Simulation summary

r2SCAN gives WMoAg4O8 in No. 216 a formation energy of -1.37 eV per atom.
r²SCAN+SOC gives Pd8Pt3Mg2 in No. 2 (remark: doubtful: it includes the strain energy of another functional's geometry) a formation energy of -0.33 eV per atom.